Simulation summary

According to r2SCAN with spin–orbit coupling, intermetallic ZrNiRhPd (space group Pmmm, no. 47) has an orbital contribution to the Rh magnetic moment with spins oriented along the a axis of 0.016 μB.

At the r2SCAN+rVV10 level, intermetallic Ac2Rh (space group R-3m, no. 166) shows a principal component of the electric field gradient at the actinium site of 11.9 ×10²¹ V/m², a ηQ(Ac) of 0.00, a principal component of the electric field gradient at the rhodium site of -1.46 ×10²¹ V/m² and a ηQ(Rh) of 0.00.

At the r2SCAN+rVV10 level, Ba2InGaS5 (space group Cmc21) shows a Ga a-axis RMS displacement at 298 K of 0.105 angstrom, a square root of the b-axis mean-square displacement of Ga at 298 K of 0.106 angstrom, an rms thermal displacement of Ga atoms parallel to c at 298 K of 0.111 angstrom, a S a-axis RMS displacement at 298 K of 0.103 angstrom, a square root of the b-axis mean-square displacement of S at 298 K of 0.123 angstrom and an rms thermal displacement of S atoms parallel to c at 298 K of 0.108 angstrom.

At the r2SCAN with spin–orbit coupling level, intermetallic CrMnRu2 (space group Amm2, no. 38) shows an orbital moment per Cr atom for M ∥ [0 1 −0.06] of 0.008 μB, an orbital contribution to the Cr magnetic moment with spins oriented along the a axis of 0.001 μB and an orbital contribution to the Mn magnetic moment with spins oriented along the a axis of 0.020 μB.

At the HSE06 with spin–orbit coupling level, Mo2Se3S (space group P3m1, no. 156) shows an intrinsic Seebeck coefficient along the c axis at 600 K of 488 uV/K and an intrinsic Seebeck coefficient along the c axis at 900 K of -124 uV/K.

According to r2SCAN with spin–orbit coupling, NiCrN2 (nickel chromium nitride) (space group I-42d, no. 122) has a magnetic anisotropy constant K of -0.40 MJ/m³ and a magneto-crystalline anisotropy energy E_MCA of -0.051 meV per magnetic atom.

According to DFT-r2SCAN, an a-AlScO3 gate dielectric on GaN (remark: a learned potential made the glass) has an insulator density of 3.316 g/cm³ and an electronic contribution to the insulator's dielectric constant of 3.418.

At the r2SCAN with spin–orbit coupling level, holes in BaCu4As2 (space group R-3m) (remark: The undoped crystal's own electrons and holes change the coefficient by 10 μV/K or more up to 10²¹ per cm³ at 300 K, up to 10²¹ at 600 K and up to 10²¹ at 900 K, and the second set's often at heavier doping and lower temperature too. Those values, of which some even have their sign reversed, hang on the overlap, and on giving electrons and holes the same relaxation time. r2SCAN can close a real gap) shows a thermopower at 600 K for a doping level of 1e+18 cm⁻³ of -5 uV/K, a thermopower at 600 K for a doping level of 1e+19 cm⁻³ of -5 uV/K, a thermopower at 600 K for a doping level of 1e+20 cm⁻³ of -4 uV/K and a thermopower at 600 K for a doping level of 1e+21 cm⁻³ of 4 uV/K.